Relaxed structures from a DFT study of the etch step (*N)2(*NH)Si(CH3) + H2O(g) → (*N)2(*NH)Si(OH) + CH4(g) (H2O replacing CH3) on β-Si3N4(0001) with 6.0 NH2 and 6.0 NH per nm²

They can include metastable forms, forms that only their symmetry keeps from distorting, and reference structures, such as a clean host or a free molecule. Many lattices were held, and may come from another functional. Learned potentials proposed many of the starting structures, and made any amorphous part.

A slab (1 C, 48 H, 68 N, 1 O and 45 Si atoms), relaxed in r2SCAN+rVV10 with the first 60 atoms held:
163
Lattice="13.1581 0 0 -6.5791 11.3953 0 0 0 25" pbc="T T F"
H 10.907 0.976 6
H 6.859 1.361 6
H 1.971 1.461 6
H 4.328 4.775 6
H 0.28 5.159 6
H 8.55 5.26 6
H -2.251 8.573 6
H 6.859 8.958 6
H 1.971 9.058 6
H 4.546 1.866 6.36
H -0.657 2.727 6.36
H 9.269 3.005 6.359
H -2.033 5.664 6.36
H 5.922 6.525 6.36
H 2.689 6.803 6.359
H 4.546 9.463 6.36
H -0.657 10.323 6.36
H -3.89 10.602 6.359
N 8.772 0 7.197
Si 10.487 0.212 7.197
Si 7.731 1.379 7.197
Si 1.52 2.207 7.197
N -0.203 2.392 7.197
N 4.609 2.426 7.197
N 8.752 2.779 7.197
N 2.193 3.798 7.197
Si 3.908 4.011 7.197
Si 1.152 5.177 7.197
Si 8.099 6.006 7.197
N -1.97 6.225 7.197
N 6.376 6.191 7.197
N 2.173 6.577 7.197
N -4.386 7.597 7.197
Si -2.672 7.809 7.197
Si 7.731 8.975 7.197
Si 1.52 9.804 7.197
N -0.203 9.989 7.197
N 4.609 10.023 7.197
N -4.406 10.375 7.197
N 4.386 0 8.649
N 10.985 1.02 8.649
N 1.97 1.372 8.649
N 6.783 1.406 8.649
Si 5.059 1.591 8.649
Si -1.152 2.42 8.649
Si 9.251 3.586 8.649
N -2.193 3.799 8.649
N 4.406 4.818 8.649
N 0.203 5.205 8.649
N 8.549 5.171 8.649
Si -1.52 5.389 8.649
Si 5.427 6.218 8.649
Si 2.672 7.384 8.649
N 4.386 7.597 8.649
N -2.173 8.617 8.649
N 1.97 8.969 8.649
N 6.782 9.003 8.649
Si 5.059 9.188 8.649
Si -1.152 10.017 8.649
Si -3.908 11.183 8.649
Si 10.494 0.2 10.103
Si 7.741 1.386 10.098
Si 1.508 2.208 10.104
N -0.218 2.391 10.097
N 4.615 2.415 10.095
N 8.758 2.792 10.093
N 2.191 3.8 10.129
Si 3.911 4.002 10.101
Si 1.157 5.189 10.102
Si 8.086 6.007 10.101
N -1.963 6.21 10.095
N 6.361 6.189 10.093
N 2.179 6.59 10.094
N -4.385 7.597 10.13
Si -2.665 7.797 10.101
Si 7.739 8.987 10.101
Si 1.506 9.804 10.101
N -0.219 9.988 10.095
N 4.619 10.011 10.094
N -4.397 10.388 10.093
N 2.194 11.393 10.127
N 6.795 1.408 11.549
Si 5.078 1.583 11.547
N 10.986 1.003 11.558
N 1.962 1.379 11.556
Si -1.163 2.404 11.559
Si 9.243 3.6 11.554
N 4.408 4.806 11.552
N 0.211 5.218 11.56
N 8.531 5.175 11.555
Si -1.511 5.383 11.556
Si 5.418 6.209 11.554
Si 2.673 7.401 11.552
N 4.39 7.6 11.644
N -2.165 8.595 11.556
N 1.951 8.97 11.553
N 6.796 9.014 11.553
Si 5.078 9.189 11.556
Si -1.163 10.002 11.556
Si -3.912 11.197 11.554
N 10.963 3.795 11.651
N -2.191 11.394 11.652
N -0.152 2.409 12.937
N 4.585 2.47 12.923
N 8.742 2.729 12.935
N -2.025 6.242 12.944
N 6.418 6.217 12.941
N 2.192 6.518 12.933
N -0.157 10.01 12.938
N 4.567 10.055 12.936
N -4.406 10.319 12.927
Si 10.478 0.23 13.029
Si 7.724 1.359 13.009
Si 1.544 2.192 13.037
Si 3.899 4.031 13.016
Si 1.159 5.158 13.007
Si 8.113 6.007 13.018
Si -2.686 7.824 13.019
Si 7.722 8.963 13.018
Si 1.54 9.803 13.016
N 2.199 3.797 13.164
N 8.769 7.596 13.18
N 2.188 11.391 13.171
H 9.511 2.66 13.605
H -2.492 5.613 13.602
H 2.957 6.468 13.606
H 6.088 6.911 13.614
H 4.165 9.422 13.628
H -3.681 10.296 13.643
H -0.508 10.674 13.627
H 4.429 1.858 13.714
H -0.55 2.97 13.684
N 10.848 1.126 14.439
N 6.73 1.313 14.433
N 4.342 4.912 14.432
N 8.691 5.178 14.418
H -0.552 5.896 14.395
N -2.237 8.721 14.426
N 6.719 8.887 14.423
N 2.105 8.971 14.418
N 0.188 5.199 14.466
C 1.976 1.32 14.643
H 8.423 4.213 14.553
H 5.317 5.146 14.56
H 1.806 8.016 14.551
H -1.251 8.907 14.556
H 6.068 9.65 14.562
H 2.951 0.828 14.668
H 11.748 1.482 14.721
H 6.221 2.16 14.651
H 1.231 0.56 14.892
H 10.253 0.98 15.241
H 7.235 0.997 15.253
H 3.912 4.594 15.291
H 0.786 5.449 15.251
H 8.652 5.705 15.28
H -2.663 8.387 15.282
H 7.223 8.681 15.275
H 2.083 9.501 15.279
H 1.99 2.088 15.427
H -0.402 3.778 15.562
O -0.653 3.029 16.15
H 0.181 2.589 16.339

A slab (1 C, 48 H, 68 N, 1 O and 45 Si atoms), relaxed in r2SCAN+rVV10 with the first 60 atoms held:
163
Lattice="13.1581 0 0 -6.5791 11.3953 0 0 0 25" pbc="T T F"
H 10.907 0.976 6
H 6.859 1.361 6
H 1.971 1.461 6
H 4.328 4.775 6
H 0.28 5.159 6
H 8.55 5.26 6
H -2.251 8.573 6
H 6.859 8.958 6
H 1.971 9.058 6
H 4.546 1.866 6.36
H -0.657 2.727 6.36
H 9.269 3.005 6.359
H -2.033 5.664 6.36
H 5.922 6.525 6.36
H 2.689 6.803 6.359
H 4.546 9.463 6.36
H -0.657 10.323 6.36
H -3.89 10.602 6.359
N 8.772 0 7.197
Si 10.487 0.212 7.197
Si 7.731 1.379 7.197
Si 1.52 2.207 7.197
N -0.203 2.392 7.197
N 4.609 2.426 7.197
N 8.752 2.779 7.197
N 2.193 3.798 7.197
Si 3.908 4.011 7.197
Si 1.152 5.177 7.197
Si 8.099 6.006 7.197
N -1.97 6.225 7.197
N 6.376 6.191 7.197
N 2.173 6.577 7.197
N -4.386 7.597 7.197
Si -2.672 7.809 7.197
Si 7.731 8.975 7.197
Si 1.52 9.804 7.197
N -0.203 9.989 7.197
N 4.609 10.023 7.197
N -4.406 10.375 7.197
N 4.386 0 8.649
N 10.985 1.02 8.649
N 1.97 1.372 8.649
N 6.783 1.406 8.649
Si 5.059 1.591 8.649
Si -1.152 2.42 8.649
Si 9.251 3.586 8.649
N -2.193 3.799 8.649
N 4.406 4.818 8.649
N 0.203 5.205 8.649
N 8.549 5.171 8.649
Si -1.52 5.389 8.649
Si 5.427 6.218 8.649
Si 2.672 7.384 8.649
N 4.386 7.597 8.649
N -2.173 8.617 8.649
N 1.97 8.969 8.649
N 6.782 9.003 8.649
Si 5.059 9.188 8.649
Si -1.152 10.017 8.649
Si -3.908 11.183 8.649
N 8.773 0 10.131
Si 10.494 0.199 10.102
Si 7.74 1.39 10.101
Si 1.508 2.213 10.095
N -0.218 2.391 10.095
N 4.618 2.415 10.094
N 8.76 2.792 10.095
N 2.193 3.803 10.13
Si 3.914 4.001 10.101
Si 1.157 5.192 10.101
Si 8.086 6.006 10.102
N -1.961 6.211 10.093
N 6.36 6.186 10.094
N 2.18 6.592 10.094
N -4.385 7.595 10.128
Si -2.665 7.797 10.103
Si 7.738 8.983 10.101
Si 1.504 9.805 10.102
N -0.221 9.991 10.096
N 4.619 10.01 10.094
N -4.401 10.389 10.095
N 1.968 1.389 11.546
N 6.793 8.996 11.55
N 10.991 1.001 11.557
N 6.795 1.419 11.555
Si 5.076 1.586 11.551
Si -1.163 2.406 11.558
Si 9.247 3.602 11.557
N -2.191 3.797 11.65
N 4.411 4.801 11.557
N 0.214 5.218 11.556
N 8.533 5.175 11.556
Si -1.508 5.388 11.556
Si 5.419 6.207 11.556
Si 2.668 7.403 11.554
N 4.386 7.595 11.645
N -2.172 8.603 11.555
N 1.953 8.974 11.555
Si 5.078 9.182 11.554
Si -1.168 10.006 11.558
Si -3.917 11.198 11.556
N 4.383 0.003 11.651
N -0.153 2.414 12.942
N 4.564 2.458 12.933
N 8.754 2.723 12.937
N 6.422 6.215 12.94
N -2.023 6.258 12.931
N 2.174 6.526 12.936
N -0.156 10.014 12.934
N 4.565 10.048 12.934
N -4.451 10.341 12.921
Si 10.478 0.223 13.02
Si 7.725 1.361 13.016
Si 1.537 2.218 12.991
Si 3.896 4.031 13.018
Si 1.14 5.169 13.018
Si 8.119 6.011 13.018
Si -2.686 7.836 13.025
Si 7.717 8.965 13.02
Si 1.537 9.805 13.019
N 8.772 -0.001 13.184
N 2.191 3.804 13.187
N -4.39 7.602 13.181
H 4.227 1.812 13.641
H 9.513 2.675 13.618
H -0.49 3.097 13.622
H -2.441 5.627 13.616
H 2.932 6.484 13.618
H 6.089 6.906 13.615
H 4.166 9.414 13.627
H -0.513 10.663 13.634
H -3.89 10.535 13.744
O 2.039 1.356 14.322
N 10.922 1.126 14.425
N 6.723 1.307 14.43
N 4.34 4.926 14.426
N 0.136 5.099 14.422
N 8.685 5.176 14.421
N -2.224 8.706 14.435
N 6.716 8.883 14.428
N 2.096 8.969 14.424
H -0.545 5.837 14.54
H 11.907 1.305 14.564
H 6.113 2.1 14.579
H 8.378 4.222 14.554
H 5.317 5.15 14.557
H 1.78 8.018 14.554
H -1.243 8.877 14.602
H 6.087 9.66 14.579
H 2.225 1.942 15.061
H 10.483 0.807 15.279
H 7.232 1.08 15.276
H 3.893 4.649 15.288
H 0.628 4.904 15.284
H 8.64 5.708 15.28
H -2.718 8.466 15.283
H 7.224 8.66 15.275
H 2.042 9.501 15.283
H 4.404 0.088 15.811
H -3.788 10.914 16.274
C -2.83 11.265 16.655
H 3.596 0.769 17.255
H -2.372 10.495 17.277

A slab (1 C, 48 H, 68 N, 1 O and 45 Si atoms), relaxed in r2SCAN+rVV10 with the first 60 atoms held:
163
Lattice="13.1581 0 0 -6.5791 11.3953 0 0 0 25" pbc="T T F"
H 10.907 0.976 6
H 6.859 1.361 6
H 1.971 1.461 6
H 4.328 4.775 6
H 0.28 5.159 6
H 8.55 5.26 6
H -2.251 8.573 6
H 6.859 8.958 6
H 1.971 9.058 6
H 4.546 1.866 6.36
H -0.657 2.727 6.36
H 9.269 3.005 6.359
H -2.033 5.664 6.36
H 5.922 6.525 6.36
H 2.689 6.803 6.359
H 4.546 9.463 6.36
H -0.657 10.323 6.36
H -3.89 10.602 6.359
N 8.772 0 7.197
Si 10.487 0.212 7.197
Si 7.731 1.379 7.197
Si 1.52 2.207 7.197
N -0.203 2.392 7.197
N 4.609 2.426 7.197
N 8.752 2.779 7.197
N 2.193 3.798 7.197
Si 3.908 4.011 7.197
Si 1.152 5.177 7.197
Si 8.099 6.006 7.197
N -1.97 6.225 7.197
N 6.376 6.191 7.197
N 2.173 6.577 7.197
N -4.386 7.597 7.197
Si -2.672 7.809 7.197
Si 7.731 8.975 7.197
Si 1.52 9.804 7.197
N -0.203 9.989 7.197
N 4.609 10.023 7.197
N -4.406 10.375 7.197
N 4.386 0 8.649
N 10.985 1.02 8.649
N 1.97 1.372 8.649
N 6.783 1.406 8.649
Si 5.059 1.591 8.649
Si -1.152 2.42 8.649
Si 9.251 3.586 8.649
N -2.193 3.799 8.649
N 4.406 4.818 8.649
N 0.203 5.205 8.649
N 8.549 5.171 8.649
Si -1.52 5.389 8.649
Si 5.427 6.218 8.649
Si 2.672 7.384 8.649
N 4.386 7.597 8.649
N -2.173 8.617 8.649
N 1.97 8.969 8.649
N 6.782 9.003 8.649
Si 5.059 9.188 8.649
Si -1.152 10.017 8.649
Si -3.908 11.183 8.649
Si 10.492 0.201 10.106
Si 7.741 1.386 10.1
Si 1.506 2.207 10.106
N -0.22 2.387 10.098
N 4.619 2.414 10.097
N 8.758 2.793 10.096
N 2.192 3.798 10.127
Si 3.911 3.999 10.1
Si 1.159 5.187 10.099
Si 8.085 6.009 10.099
N -1.962 6.212 10.094
N 6.36 6.186 10.094
N 2.177 6.591 10.093
N -4.384 7.597 10.13
Si -2.664 7.799 10.102
Si 7.74 8.988 10.101
Si 1.506 9.805 10.101
N -0.219 9.99 10.094
N 4.619 10.01 10.091
N -4.396 10.39 10.094
N 2.193 11.394 10.121
Si -1.504 5.382 11.55
Si 5.076 9.178 11.547
N 10.978 0.998 11.563
N 1.964 1.381 11.559
N 6.804 1.42 11.557
Si 5.085 1.588 11.552
Si -1.169 2.396 11.558
Si 9.249 3.604 11.551
N -2.193 3.798 11.647
N 4.405 4.8 11.555
N 0.214 5.212 11.553
N 8.535 5.18 11.557
Si 5.408 6.206 11.55
Si 2.661 7.402 11.554
N 4.381 7.593 11.638
N -2.167 8.602 11.555
N 1.95 8.974 11.554
N 6.796 9.008 11.552
Si -1.158 10.005 11.557
Si -3.908 11.201 11.554
N 4.393 0.003 11.653
N -0.156 2.414 12.928
N 4.585 2.47 12.931
N 8.748 2.743 12.943
N 6.412 6.227 12.933
N -2.01 6.263 12.927
N 2.165 6.521 12.933
N -0.151 10.011 12.939
N 4.571 10.034 12.926
N -4.402 10.32 12.925
Si 10.491 0.206 13.048
Si 7.736 1.364 13.018
Si 1.532 2.189 13.041
Si 3.892 4.03 13.021
Si 1.147 5.149 13.007
Si 8.105 6.023 13.004
Si -2.683 7.834 13.019
Si 7.72 8.969 13.018
Si 1.547 9.812 13.02
N 8.776 0.008 13.159
N 2.193 3.791 13.173
N -4.387 7.6 13.185
H -2.351 5.634 13.646
H 2.914 6.492 13.625
H 6.082 6.923 13.605
H 4.177 9.403 13.624
H -0.502 10.672 13.632
H 4.403 1.849 13.709
H 9.444 2.831 13.68
H -0.594 2.898 13.704
H -3.688 10.317 13.651
N 6.751 1.313 14.444
N 4.33 4.92 14.432
N -2.236 8.719 14.431
N 6.724 8.89 14.428
N 2.117 8.998 14.425
N 11.043 0.832 14.541
N 0.162 5.161 14.457
N 8.572 5.174 14.464
H 12.054 0.893 14.587
H 8.097 4.28 14.559
H 5.301 5.171 14.561
H -0.339 6.036 14.577
H 1.809 8.059 14.627
H -1.255 8.922 14.571
H 6.044 9.627 14.565
C 1.882 1.319 14.661
H 6.204 2.136 14.66
H 1.26 0.431 14.78
H 2.917 1.01 14.836
H 10.688 1.699 14.934
H -1.437 4.211 15.042
H 10.167 4.366 15.063
H 7.258 1 15.263
O 10.897 3.77 15.336
H 3.896 4.616 15.293
H 0.74 4.996 15.276
H 8.363 5.747 15.277
H -2.681 8.414 15.287
H 7.235 8.709 15.282
H 2.239 9.562 15.254
H 1.622 2.038 15.449

A slab (1 C, 48 H, 68 N, 1 O and 45 Si atoms), relaxed in r2SCAN+rVV10 with the first 60 atoms held:
163
Lattice="13.1581 0 0 -6.5791 11.3953 0 0 0 25" pbc="T T F"
H 10.907 0.976 6
H 6.859 1.361 6
H 1.971 1.461 6
H 4.328 4.775 6
H 0.28 5.159 6
H 8.55 5.26 6
H -2.251 8.573 6
H 6.859 8.958 6
H 1.971 9.058 6
H 4.546 1.866 6.36
H -0.657 2.727 6.36
H 9.269 3.005 6.359
H -2.033 5.664 6.36
H 5.922 6.525 6.36
H 2.689 6.803 6.359
H 4.546 9.463 6.36
H -0.657 10.323 6.36
H -3.89 10.602 6.359
N 8.772 0 7.197
Si 10.487 0.212 7.197
Si 7.731 1.379 7.197
Si 1.52 2.207 7.197
N -0.203 2.392 7.197
N 4.609 2.426 7.197
N 8.752 2.779 7.197
N 2.193 3.798 7.197
Si 3.908 4.011 7.197
Si 1.152 5.177 7.197
Si 8.099 6.006 7.197
N -1.97 6.225 7.197
N 6.376 6.191 7.197
N 2.173 6.577 7.197
N -4.386 7.597 7.197
Si -2.672 7.809 7.197
Si 7.731 8.975 7.197
Si 1.52 9.804 7.197
N -0.203 9.989 7.197
N 4.609 10.023 7.197
N -4.406 10.375 7.197
N 4.386 0 8.649
N 10.985 1.02 8.649
N 1.97 1.372 8.649
N 6.783 1.406 8.649
Si 5.059 1.591 8.649
Si -1.152 2.42 8.649
Si 9.251 3.586 8.649
N -2.193 3.799 8.649
N 4.406 4.818 8.649
N 0.203 5.205 8.649
N 8.549 5.171 8.649
Si -1.52 5.389 8.649
Si 5.427 6.218 8.649
Si 2.672 7.384 8.649
N 4.386 7.597 8.649
N -2.173 8.617 8.649
N 1.97 8.969 8.649
N 6.782 9.003 8.649
Si 5.059 9.188 8.649
Si -1.152 10.017 8.649
Si -3.908 11.183 8.649
Si 10.494 0.199 10.099
Si 7.74 1.381 10.098
Si 1.506 2.207 10.105
N -0.221 2.39 10.097
N 4.617 2.413 10.097
N 8.758 2.788 10.094
N 2.192 3.798 10.126
Si 3.911 4 10.1
Si 1.161 5.19 10.1
Si 8.085 6.011 10.097
N -1.962 6.211 10.093
N 6.359 6.188 10.094
N 2.181 6.593 10.096
N -4.385 7.598 10.125
Si -2.665 7.798 10.1
Si 7.739 8.987 10.101
Si 1.507 9.801 10.107
N -0.218 9.989 10.092
N 4.622 10.01 10.097
N -4.399 10.389 10.093
N 2.197 11.392 10.125
Si 5.081 1.581 11.55
Si 9.243 3.607 11.544
N 8.54 5.183 11.549
N 4.385 -0.001 11.65
N 10.985 1.005 11.555
N 1.951 1.374 11.56
N 6.799 1.399 11.551
Si -1.165 2.409 11.559
N 4.405 4.801 11.554
N 0.215 5.214 11.552
Si -1.504 5.388 11.554
Si 5.414 6.203 11.555
Si 2.665 7.406 11.56
N -2.17 8.599 11.551
N 1.953 8.977 11.563
N 6.799 9.005 11.555
Si 5.082 9.181 11.555
Si -1.163 10.003 11.552
Si -3.914 11.195 11.556
N 10.961 3.8 11.653
N 4.387 7.596 11.653
N -0.168 2.434 12.95
N 4.591 2.468 12.928
N 8.712 2.74 12.92
N 6.421 6.204 12.938
N -2.009 6.257 12.936
N 2.175 6.518 12.937
N -0.158 10.002 12.926
N 4.589 10.061 12.935
N -4.411 10.319 12.929
Si 10.466 0.216 13.011
Si 7.718 1.351 13.018
Si 1.533 2.189 13.038
Si 3.894 4.025 13.018
Si 1.15 5.154 13.01
Si 8.117 6.012 13.008
Si -2.678 7.83 13.018
Si 7.721 8.961 13.026
Si 1.533 9.796 13.049
N 2.195 3.789 13.162
N -4.381 7.595 13.176
N 2.191 11.394 13.168
H -0.468 3.173 13.591
H -2.397 5.621 13.632
H 2.932 6.469 13.619
H 6.094 6.901 13.61
H 4.439 1.854 13.718
H 9.31 2.946 13.71
H 4.304 9.433 13.682
H -3.699 10.324 13.657
H -0.544 10.591 13.659
H 11.925 1.371 14.411
N 4.329 4.914 14.431
N 0.145 5.076 14.418
N 8.652 5.172 14.437
N -2.231 8.717 14.433
N 6.747 8.836 14.44
N 11.002 0.949 14.501
N 6.759 1.311 14.455
N 1.94 9.013 14.505
H 5.297 5.163 14.57
H -0.489 5.851 14.566
H 1.826 8.014 14.582
H -1.245 8.852 14.614
C 1.885 1.315 14.655
H 6.236 2.131 14.726
H 8.149 4.324 14.665
H 6.078 9.535 14.728
H 1.232 0.45 14.788
H 2.911 0.97 14.81
H 10.375 1.626 14.92
H 2.63 9.384 15.148
H 7.193 0.86 15.249
H 8.681 5.778 15.248
H 7.232 8.468 15.247
H 3.873 4.633 15.288
H 0.652 4.857 15.267
H -2.721 8.437 15.272
H 1.664 2.047 15.443
H 4.413 10.986 15.624
O 4.354 10.112 16.105
H 4.377 10.326 17.041

A slab (1 C, 48 H, 68 N, 1 O and 45 Si atoms), relaxed in r2SCAN+rVV10 with the first 60 atoms held:
163
Lattice="13.1581 0 0 -6.5791 11.3953 0 0 0 25" pbc="T T F"
H 10.907 0.976 6
H 6.859 1.361 6
H 1.971 1.461 6
H 4.328 4.775 6
H 0.28 5.159 6
H 8.55 5.26 6
H -2.251 8.573 6
H 6.859 8.958 6
H 1.971 9.058 6
H 4.546 1.866 6.36
H -0.657 2.727 6.36
H 9.269 3.005 6.359
H -2.033 5.664 6.36
H 5.922 6.525 6.36
H 2.689 6.803 6.359
H 4.546 9.463 6.36
H -0.657 10.323 6.36
H -3.89 10.602 6.359
N 8.772 0 7.197
Si 10.487 0.212 7.197
Si 7.731 1.379 7.197
Si 1.52 2.207 7.197
N -0.203 2.392 7.197
N 4.609 2.426 7.197
N 8.752 2.779 7.197
N 2.193 3.798 7.197
Si 3.908 4.011 7.197
Si 1.152 5.177 7.197
Si 8.099 6.006 7.197
N -1.97 6.225 7.197
N 6.376 6.191 7.197
N 2.173 6.577 7.197
N -4.386 7.597 7.197
Si -2.672 7.809 7.197
Si 7.731 8.975 7.197
Si 1.52 9.804 7.197
N -0.203 9.989 7.197
N 4.609 10.023 7.197
N -4.406 10.375 7.197
N 4.386 0 8.649
N 10.985 1.02 8.649
N 1.97 1.372 8.649
N 6.783 1.406 8.649
Si 5.059 1.591 8.649
Si -1.152 2.42 8.649
Si 9.251 3.586 8.649
N -2.193 3.799 8.649
N 4.406 4.818 8.649
N 0.203 5.205 8.649
N 8.549 5.171 8.649
Si -1.52 5.389 8.649
Si 5.427 6.218 8.649
Si 2.672 7.384 8.649
N 4.386 7.597 8.649
N -2.173 8.617 8.649
N 1.97 8.969 8.649
N 6.782 9.003 8.649
Si 5.059 9.188 8.649
Si -1.152 10.017 8.649
Si -3.908 11.183 8.649
Si 10.491 0.199 10.099
Si 7.739 1.387 10.1
Si 1.513 2.209 10.104
N -0.217 2.39 10.099
N 4.618 2.414 10.095
N 8.759 2.791 10.094
N 2.193 3.799 10.117
Si 3.912 4.001 10.102
Si 1.16 5.187 10.098
Si 8.083 6.007 10.101
N -1.963 6.21 10.094
N 6.359 6.189 10.095
N 2.178 6.592 10.095
N -4.385 7.597 10.13
Si -2.665 7.797 10.101
Si 7.739 8.987 10.101
Si 1.505 9.802 10.101
N -0.219 9.988 10.095
N 4.618 10.01 10.095
N -4.397 10.388 10.093
N 2.193 11.392 10.129
N 0.213 5.21 11.548
N 10.975 1.006 11.555
N 1.967 1.38 11.555
N 6.798 1.412 11.554
Si 5.077 1.587 11.552
Si -1.167 2.406 11.552
Si 9.244 3.605 11.552
N 4.403 4.801 11.554
N 8.532 5.177 11.554
Si -1.504 5.386 11.555
Si 5.412 6.2 11.558
Si 2.664 7.397 11.559
N -2.165 8.598 11.555
N 1.952 8.974 11.557
N 6.794 9.012 11.553
Si 5.076 9.178 11.553
Si -1.163 10.004 11.555
Si -3.912 11.198 11.554
N 4.389 0 11.651
N 10.962 3.798 11.651
N 4.383 7.594 11.65
N -0.157 2.389 12.929
N 4.586 2.471 12.929
N 8.748 2.729 12.936
N 6.421 6.211 12.937
N -2.02 6.252 12.936
N 2.158 6.529 12.943
N -0.157 10.014 12.939
N 4.564 10.048 12.935
N -4.408 10.32 12.926
Si 10.472 0.219 13.012
Si 7.722 1.365 13.015
Si 1.543 2.186 13.04
Si 3.894 4.033 13.03
Si 1.156 5.147 13.005
Si 8.114 6.01 13.016
Si -2.684 7.828 13.018
Si 7.723 8.962 13.017
Si 1.537 9.804 13.02
N 2.191 3.786 13.131
N 8.767 0.003 13.185
N -4.387 7.598 13.182
H 9.488 2.724 13.635
H -2.447 5.626 13.62
H 2.92 6.469 13.623
H 6.075 6.878 13.628
H 4.145 9.415 13.617
H -0.511 10.677 13.628
H 4.407 1.858 13.714
H -3.694 10.321 13.653
H -0.675 2.645 13.759
N 6.733 1.317 14.44
N 4.305 4.914 14.436
N 8.678 5.177 14.428
N -2.237 8.721 14.429
N 6.721 8.884 14.424
N 2.107 8.983 14.427
N 10.937 1.085 14.452
N 0.269 5.253 14.503
H -0.365 6.049 14.497
H 8.324 4.24 14.571
H 5.267 5.15 14.624
H 1.823 8.025 14.578
H -1.254 8.914 14.568
H 6.044 9.623 14.553
H 11.91 0.998 14.721
C 1.893 1.335 14.665
H 6.191 2.144 14.654
H -0.301 4.443 14.722
H 1.24 0.471 14.809
H 2.918 0.981 14.812
H 10.354 0.84 15.244
H 7.225 0.996 15.264
H 3.747 4.753 15.271
H 8.596 5.726 15.275
H -2.676 8.403 15.282
H 7.224 8.693 15.281
H 2.078 9.524 15.281
H 1.703 2.081 15.448
H 1.474 4.918 15.855
O 2.124 4.563 16.512
H 1.946 5.039 17.327

A slab (1 C, 48 H, 68 N, 1 O and 45 Si atoms), relaxed in r2SCAN+rVV10 with the first 60 atoms held:
163
Lattice="13.1581 0 0 -6.5791 11.3953 0 0 0 25" pbc="T T F"
H 10.907 0.976 6
H 6.859 1.361 6
H 1.971 1.461 6
H 4.328 4.775 6
H 0.28 5.159 6
H 8.55 5.26 6
H -2.251 8.573 6
H 6.859 8.958 6
H 1.971 9.058 6
H 4.546 1.866 6.36
H -0.657 2.727 6.36
H 9.269 3.005 6.359
H -2.033 5.664 6.36
H 5.922 6.525 6.36
H 2.689 6.803 6.359
H 4.546 9.463 6.36
H -0.657 10.323 6.36
H -3.89 10.602 6.359
N 8.772 0 7.197
Si 10.487 0.212 7.197
Si 7.731 1.379 7.197
Si 1.52 2.207 7.197
N -0.203 2.392 7.197
N 4.609 2.426 7.197
N 8.752 2.779 7.197
N 2.193 3.798 7.197
Si 3.908 4.011 7.197
Si 1.152 5.177 7.197
Si 8.099 6.006 7.197
N -1.97 6.225 7.197
N 6.376 6.191 7.197
N 2.173 6.577 7.197
N -4.386 7.597 7.197
Si -2.672 7.809 7.197
Si 7.731 8.975 7.197
Si 1.52 9.804 7.197
N -0.203 9.989 7.197
N 4.609 10.023 7.197
N -4.406 10.375 7.197
N 4.386 0 8.649
N 10.985 1.02 8.649
N 1.97 1.372 8.649
N 6.783 1.406 8.649
Si 5.059 1.591 8.649
Si -1.152 2.42 8.649
Si 9.251 3.586 8.649
N -2.193 3.799 8.649
N 4.406 4.818 8.649
N 0.203 5.205 8.649
N 8.549 5.171 8.649
Si -1.52 5.389 8.649
Si 5.427 6.218 8.649
Si 2.672 7.384 8.649
N 4.386 7.597 8.649
N -2.173 8.617 8.649
N 1.97 8.969 8.649
N 6.782 9.003 8.649
Si 5.059 9.188 8.649
Si -1.152 10.017 8.649
Si -3.908 11.183 8.649
Si 10.494 0.2 10.103
Si 7.741 1.386 10.098
Si 1.507 2.207 10.106
N -0.219 2.391 10.098
N 4.615 2.414 10.095
N 8.757 2.792 10.093
N 2.192 3.8 10.131
Si 3.912 4.001 10.101
Si 1.158 5.188 10.102
Si 8.085 6.007 10.101
N -1.962 6.21 10.095
N 6.361 6.189 10.093
N 2.18 6.59 10.093
N -4.384 7.597 10.13
Si -2.664 7.797 10.102
Si 7.74 8.987 10.101
Si 1.506 9.803 10.101
N -0.219 9.988 10.094
N 4.62 10.01 10.093
N -4.398 10.39 10.093
N 2.194 11.392 10.128
N 6.795 1.409 11.549
Si 5.078 1.582 11.546
N 10.985 1.002 11.557
N 1.958 1.379 11.561
Si -1.167 2.405 11.558
Si 9.241 3.602 11.553
N 10.96 3.797 11.647
N 4.41 4.802 11.554
N 0.212 5.218 11.56
N 8.529 5.176 11.555
Si -1.51 5.383 11.556
Si 5.418 6.207 11.555
Si 2.674 7.4 11.551
N 4.391 7.599 11.643
N -2.163 8.594 11.557
N 1.951 8.969 11.553
N 6.798 9.014 11.554
Si 5.08 9.187 11.555
Si -1.163 10.002 11.556
Si -3.913 11.198 11.555
N -2.191 11.394 11.649
N -0.16 2.42 12.934
N 4.581 2.462 12.925
N 8.743 2.728 12.935
N -2.022 6.243 12.944
N 6.419 6.219 12.94
N 2.196 6.513 12.93
N -0.156 10.011 12.937
N 4.568 10.053 12.934
N -4.401 10.317 12.927
Si 10.479 0.227 13.028
Si 7.725 1.359 13.008
Si 1.532 2.188 13.045
Si 3.898 4.025 13.016
Si 1.161 5.154 13.006
Si 8.114 6.007 13.019
Si -2.684 7.824 13.02
Si 7.725 8.964 13.018
Si 1.54 9.803 13.015
N 2.198 3.791 13.17
N 8.771 7.596 13.182
N 2.189 11.391 13.173
H 9.511 2.667 13.606
H -2.484 5.613 13.605
H 2.963 6.461 13.603
H 6.089 6.913 13.613
H 4.169 9.42 13.628
H -0.506 10.678 13.625
H 4.389 1.84 13.7
H -0.567 2.955 13.695
H -3.684 10.312 13.65
N 10.861 1.113 14.439
N 6.729 1.31 14.432
N 4.348 4.912 14.428
N 8.689 5.176 14.417
H -0.524 5.94 14.389
N -2.232 8.718 14.428
N 6.721 8.891 14.423
N 2.104 8.97 14.418
H 5.326 5.148 14.536
N 0.195 5.221 14.47
H 1.809 8.013 14.549
H 6.201 2.148 14.634
H 8.416 4.213 14.555
H -1.248 8.911 14.557
H 6.068 9.652 14.56
C 1.887 1.318 14.661
H 11.769 1.443 14.722
H 1.232 0.454 14.789
H 2.914 0.976 14.82
H 10.254 0.999 15.236
H 0.812 5.476 15.238
H 7.239 1.015 15.256
H 3.947 4.57 15.292
H 8.674 5.702 15.279
H -2.66 8.388 15.284
H 7.226 8.689 15.277
H 2.07 9.501 15.278
H 1.655 2.051 15.444
H -0.576 3.924 15.539
O -0.956 3.216 16.116
H -0.358 3.162 16.866
